crystal; system; method; remark; desorption energy of the etching product [eV]
clean (100) surface of MgO; reaction Mg(tfac)2* + 2 H* (on O) → Mg vacancy holding 2 H + Mg(tfac)2(g) (tfac = trifluoroacetylacetonate) at a top Mg atom (originally bonded to 5 O), simulation cell with a 1.41 nm² cross-section parallel to the surface; HSE06-D3(BJ)//r2SCAN+rVV10; "not checked against measurements; a state may be metastable; crowded by its periodic images"; 3.26